DFT results

GGA-PBE gives cubic strontium hafnium oxide (remark: doubtful: it includes the strain energy of another functional's geometry) a relative energy vs. the Cmcm polymorph of 26.36 meV per atom.
PW91 predicts that Ag2S in P21/m (remark: doubtful: it includes the strain energy of another functional's geometry) has a relative energy vs. the Cmcm polymorph of 0.11 meV per atom.